an adsorbed Mo atom on the Si-terminated tetragonal MoSi₂(112) surface precovered with 7.3 Si atoms/nm² (slab cell with a surface area of 1.24 nm²) was studied in rev-vdW-DF2 (remark: this method missed its lab check on clean surfaces; the search may have missed a lower arrangement of the layer), where its ΔEf (reference: Mo(s)) equals -0.03 eV and its adsorption energy relative to that on the clean surface (positive = destabilized) equals -0.73 eV.
Within r2SCAN+rVV10//rev-vdW-DF2, CH2C(O)CHCHC(CC)CC adsorbed on Ru(10-11) (remark: the same calculation in rev-vdW-DF2 missed its lab check) is found to have a formation energy relative to CH₄(g), H₂O(g) and H₂(g) of 9.91 eV.
Within r2SCAN+rVV10//rev-vdW-DF2, cyclo[CCHCHCHCH] adsorbed on Ir(211) (remark: the same calculation in rev-vdW-DF2 missed its lab check) is found to have a reaction energy of formation from gaseous CH₄ and gaseous H₂ of 4.36 eV.
Within HISS, interstitial O in amorphous InGaZnO4 (at a site where it rests at charge 0 as a peroxide ion, with O bonded to Ga at 1.96 Å, Zn at 2.07 Å, In at 2.38 Å, and O bonded to Ga at 2.05 Å, Ga at 2.12 Å, In at 2.38 Å, Fermi level at the conduction band minimum, against ½O2) (remark: a learned potential made the glass; not checked against measurements, and a related check on crystals missed; one site in one model) is found to have a charged-state formation energy (q = 0) of 0.73 eV.
Within optB88-vdW//rev-vdW-DF2, Al(C₂H₅)₃I adsorbed on the Al-terminated Al₃Ti(110) surface (remark: the same calculation in rev-vdW-DF2 missed its lab check) is found to have an energy of formation from Al(s), CH₄(g), HI(g) and H₂(g) of 1.56 eV.
Within optB88-vdW//rev-vdW-DF2, c-CH₂CH₂CH₂CH₂CH/Mo(110) (remark: the same calculation in rev-vdW-DF2 missed its lab check) is found to have a reaction energy of formation from gaseous CH₄ and gaseous H₂ of 2.99 eV.
Within r2SCAN+rVV10//rev-vdW-DF2, CH₃CH(CH₃)NC(CH₃)N on Al/Ni-terminated NiAl(110) (remark: the same calculation in rev-vdW-DF2 missed its lab check) is found to have a formation energy relative to CH₄(g), NH₃(g) and H₂(g) of 4.00 eV.
Within RPBE//rev-vdW-DF2, TiCl adsorbed on an aluminum-terminated γ-TiAl(110) slab (remark: the same calculation in rev-vdW-DF2 missed its lab check) is found to have a formation energy, ΔE_form, using solid Ti, HCl gas and H₂ gas as references of -1.58 eV.
amorphous gallium zinc oxide (5:1 Ga:Zn) with one O replaced by N (O site, pre-defect bonds to Ga of 1.82/1.84/1.95 Å, EF = EC, vs. ½N₂ and ½O₂) was studied in HISS (remark: a learned potential made the glass; not checked against measurements, and a related check on crystals missed; a single hole may be bound too weakly; one site in one model; may include the glass's own relaxation), where its charged-state formation energy (q = 0) equals 4.65 eV.
CH3N(CH)CHCH(O)N(CH3)CH3 adsorbed on Co(0001) was studied in RPBE//rev-vdW-DF2 (remark: the same calculation in rev-vdW-DF2 missed its lab check), where its ΔEf [CH₄(g)/NH₃(g)/H₂O(g)/H₂(g) reference] equals 9.94 eV.
adsorbed SiH₂I on Si–Ti-terminated C54-TiSi₂(131) (lattice constants ordered a < b < c) was studied in optB88-vdW//rev-vdW-DF2 (remark: the same calculation in rev-vdW-DF2 missed its lab check), where its formation energy relative to SiH₄(g), HI(g) and H₂(g) equals -2.58 eV.
SiCl₂F(ads) on PtSi(011) (b < a < c setting) with outermost Si layer was studied in RPBE//rev-vdW-DF2 (remark: the same calculation in rev-vdW-DF2 missed its lab check), where its ΔEf [HF(g)/SiH₄(g)/HCl(g)/H₂(g) reference] equals -3.01 eV.
CH₂C(O)CHCCHCH on Rh(111) was studied in RPBE//rev-vdW-DF2 (remark: the same calculation in rev-vdW-DF2 missed its lab check), where its formation energy relative to CH₄(g), H₂O(g) and H₂(g) equals 8.19 eV.
N on O's site in amorphous Ga-Zn oxide (Ga:Zn = 1:5) (at an O site originally bonded to Ga at 1.81 Å, Zn at 1.86 Å, Zn at 1.92 Å, Fermi level at the conduction band minimum, against ½N2 and ½O2) was studied in HSE06 (relaxed in HSE06) (remark: a learned potential made the glass; not checked against measurements, and a related check on crystals missed; one site in one model), where its charged-state formation energy (q = 0) equals 4.54 eV and its charged-state formation energy (q = -1) equals 3.90 eV.
SiC on Al/Co-terminated CoAl(110) was studied in rev-vdW-DF2 (remark: this method missed its lab check), where its formation energy relative to CH₄(g), SiH₄(g) and H₂(g) equals 1.49 eV.
Within HSE06, amorphous indium gallium oxide (2:1 In:Ga) with one O replaced by Cl (O site with bonds to Ga (1.86, 1.94 Å) and In (2.26 Å) before defect formation, εF at the CBM, μ = ½E(Cl₂) and ½E(O₂)) (remark: a learned potential made the glass; not checked against measurements; one site in one model; includes a lasting rearrangement of the glass) is found to have a charged-state formation energy (q = -1) of 3.87 eV.
hydrogen interstitial close to the amorphous Al₂O₃/amorphous SiO₂ interface (site in a-SiO₂ at 5.1 Å from interface no. 1, bound to 1 O in the +1 state and to 1 Si in the -1 state, Fermi energy at the a-Al₂O₃ valence band edge, vs. H₂ molecules) was studied in HSE06 (remark: one site in one model; its depth differs with its charge; not checked against measurements), where its ΔHf (q = +1) equals -2.77 eV and its ΔHf (q = -1) equals 4.70 eV.
H interstitial near the m-HfO₂(001)/a-SiO₂ interface (0.9 Å into the amorphous SiO2 from interface 1, bonded to 1 O at charge +1, bonded to 1 Si at charge -1, Fermi level at the VBM of monoclinic HfO2, against H2 molecules) was studied in r2SCAN (remark: one site in one model; the H stays a proton, with its electrons on the stack's own atoms; not checked against measurements), where its ΔHf (q = 0) equals 2.13 eV.
Within DD-PBE0, substitutional N at the O site in a-InGaZnO with In:Ga:Zn = 2:3:1 (O position with first-shell Ga at 1.87, 2.04 Å and In at 2.26, 2.41 Å in the undefected host, EF at the CB minimum, (1/2)N₂ and (1/2)O₂ as energy references) (remark: a learned potential made the glass; not checked against measurements, and a related check on crystals missed; one site in one model; may include the glass's own relaxation) is found to have a charged-state formation energy (q = +1) of 6.49 eV and a charged-state formation energy (q = -1) of 3.11 eV.
Within HISS, substitutional F at the O site in a-InGaZnO with In:Ga:Zn = 1:2:1 (Fermi level at the conduction band edge, reference states ½F₂ and ½O₂, oxygen site with original nearest neighbors Ga (1.86 Å) and In (2.06, 2.16 Å)) (remark: a learned potential made the glass; not checked against measurements; one site in one model; may include the glass's own relaxation; the ion has left its site, so it's more like an interstitial near a neutral vacancy) is found to have a charged-state formation energy (q = -1) of -0.20 eV.
Within rev-vdW-DF2, acac adsorbed on Al/Sc-terminated Al3Sc(111) (acac: acetylacetonate) (remark: this method missed its lab check) is found to have a formation energy relative to CH₄(g), H₂O(g) and H₂(g) of 2.90 eV.
Within HSE06 (relaxed in HSE06), one added water molecule (whole or as two hydroxyls) in amorphous In-Ga oxide (In:Ga = 1:1) (at a site beside a void where it rests at charge 0 as two hydroxyls, with O bonded to Ga at 1.86 Å, In at 2.05 Å, and O bonded to In at 2.12 Å, In at 2.17 Å, Fermi level at the conduction band minimum, against water vapour) (remark: a learned potential made the glass; not checked against measurements, and a related check on crystals missed; without dispersion; one site in one model; includes a lasting rearrangement of the glass) is found to have a charged-state formation energy (q = 0) of -1.13 eV.
Within optB88-vdW//rev-vdW-DF2, Co(cyclo[C(CHCH3)CHCHCHCH])(EtCp) adsorbed on Si-terminated CoSi2(111) precovered with 16.1 Si per nm² (slab cell with a surface area of 1.49 nm²) (remark: the same calculation in rev-vdW-DF2 missed its lab check on clean surfaces) is found to have a formation energy, ΔE_form, using solid Co, CH₄ gas and H₂ gas as references of 12.79 eV and an adsorption energy relative to that on the clean surface (positive = destabilized) of -0.16 eV.
Within r2SCAN+rVV10//rev-vdW-DF2, CH₂CH adsorbed at the Ru/Si-terminated (110) face of CsCl-type RuSi (remark: the same calculation in rev-vdW-DF2 missed its lab check) is found to have a reaction energy of formation from gaseous CH₄ and gaseous H₂ of 2.04 eV.
Within optB88-vdW//rev-vdW-DF2, Mo(HBr)NBr(ads) on β-Mo₂N(001) (Mo/N-term.) (remark: the same calculation in rev-vdW-DF2 missed its lab check; some starts fell apart, so it may be short-lived) is found to have an energy of formation from Mo(s), HBr(g), NH₃(g) and H₂(g) of -1.95 eV.
interstitial H₂ in amorphous In-Zn-O (In:Zn = 1:5) (average over void-adjacent sites, EF = EC, referenced to gas-phase H₂) was studied in DD-PBE0 (remark: a learned potential made the glass; not checked against measurements), where its E_f(intact H₂, q = 0) equals 0.52 eV.
CH3C(CH2)(CH3)NH2 adsorbed on N/Ti-terminated TiN(100) was studied in optB88-vdW//rev-vdW-DF2 (remark: the same calculation in rev-vdW-DF2 missed its lab check), where its formation energy relative to CH₄(g), NH₃(g) and H₂(g) equals 2.01 eV.
Within HSE06, interstitial hydrogen in amorphous indium gallium zinc oxide (In:Ga:Zn = 10:1:1) (mean over 16 sites with 2 In around the site, Fermi level at the conduction band minimum, against ½H2) (remark: a learned potential made the glass; not checked against measurements) is found to have a formation energy of the defect with charge -1 (non-hydride configurations excluded at charge -1) of 1.42 eV.
Within r2SCAN+rVV10//rev-vdW-DF2, CH₂CN on Ni/Si-terminated NiSi(111) (remark: the same calculation in rev-vdW-DF2 missed its lab check) is found to have a formation energy relative to CH₄(g), NH₃(g) and H₂(g) of 2.19 eV.
Within r2SCAN, Cl interstitial in an amorphous In-Zn mixed oxide (In:Zn = 2:1 by moles of metal) (at a site where it is a chloride anion at net charge -1, Cl bound to neighboring Zn at 2.35 Å and In at 2.48 Å, electron chemical potential at the CBM, μ_Cl = ½μ(Cl₂)) (remark: a learned potential made the glass; not checked against measurements; one site in one model; includes a lasting rearrangement of the glass) is found to have a charged-state formation energy (q = -1) of -0.37 eV.
Cp adsorbed on Si-terminated NiSi2(111) was studied in rev-vdW-DF2 (remark: this method missed its lab check), where its reaction energy of formation from gaseous CH₄ and gaseous H₂ equals 5.19 eV.